DFT results

Formula & Space group & System & Method & Remark & Result \\
\hline
Ti$_2$Co$_2$Pd(101) surface & P4/mbm & 6.6 Å slab & DFT-PBEsol & - & density of states within about 0.2 eV of the Fermi level 0.904 states/eV per atom \\
MnCo$_4$Ga$_5$(110) surface & P4/mmm & 5.9 Å slab & DFT-r2SCAN & doubtful: the cell isn't fully relaxed & density of states within about 0.2 eV of the Fermi level 0.546 states/eV per atom; spin polarisation near the Fermi level -17.98 %; largest spin moment on one atom 4.119 μB \\
HfRuFeGa(110) surface & F$\bar{4}$3m & 4.3 Å slab & DFT-r2SCAN & - & density of states within about 0.2 eV of the Fermi level 0.569 states/eV per atom; spin polarisation near the Fermi level -46.32 %; largest spin moment on one atom 2.711 μB \\
La$_2$CrGa$_6$ & Fm$\bar{3}$m & - & DFT-r2SCAN & not the ground state; doubtful & density of states within about 0.2 eV of the Fermi level 0.373 states/eV per atom \\
Sc$_2$NiCu$_6$(100) surface & C2/m & 10.9 Å slab & DFT-HSE06 & - & density of states within about 0.2 eV of the Fermi level 0.322 states/eV per atom \\
La3IrPt & C2/m & (100) surface, 14.2 Å film & DFT-PBEsol & - & density of states within about 0.2 eV of the Fermi level 0.717 states/eV per atom \\
α-WB & I4$_1$/amd & - & HSEsol & - & density of states within about 0.2 eV of the Fermi level 0.242 states/eV per atom \\
Ba$_2$SrCa(11$\bar{2}$0) surface & R3m & 8.3 Å slab & DFT-PBEsol & doubtful: the cells may differ in a second way, such as a distortion that only some of them made, so their differences needn't come from the stated change & density of states within about 0.2 eV of the Fermi level 1.455 states/eV per atom \\
Y$_4$HfN$_5$(110) surface & I4/m & 21.3 Å slab & r2SCAN+SOC & - & density of states within about 0.2 eV of the Fermi level 0.204 states/eV per atom \\
CoPt$_2$Ni$_3$(010) surface & Cm & 3.9 Å slab & r2SCAN+rVV10 & - & density of states within about 0.2 eV of the Fermi level 0.759 states/eV per atom; spin polarisation near the Fermi level -47.63 %; largest spin moment on one atom 2.224 μB \\
TiPd$_2$Sn & - & (110)-oriented slab, ~9 Å thick & MVS & - & density of states within about 0.2 eV of the Fermi level 0.878 states/eV per atom \\
Rh$_4$NiIn$_5$(110) surface & P4/mmm & 8.8 Å slab & r2SCAN+rVV10 & - & density of states within about 0.2 eV of the Fermi level 0.520 states/eV per atom \\